C16H16N2Se4 (P-1), on the lattice of C16H16N2S4; r2SCAN+D3(BJ) (remark: doubtful); CBM effective mass: 1.64 m_0
LaAuZnSb2 (P3m1), on the lattice of LaAuZnAs2; DFT-LDA; density of states within about 0.2 eV of the Fermi energy: 0.123 states/eV per atom